Task: estimate the ωB97X-D3(BJ) result for gaseous IrCp(CO)(N2) (name: carbonyl(cyclopentadienyl)(dinitrogen)iridium).
Answer: zero-point energy correction 2.784 eV

Task: estimate the rev-vdW-DF2 result for the band of the antisymmetric Hf-O stretch of OH bonded to two Hf (one mode per cell) on HfO2 (amorphous, surface OH: 6.7 nm⁻²) (supercell cross-section 1.2 nm²) (remark: not checked against measurements; one small patch, and a learned potential made the glass; less sure, as it couples to atoms that were held).
Answer: IR band intensity per simulation cell (electric field along the surface normal) 7.6 km/mol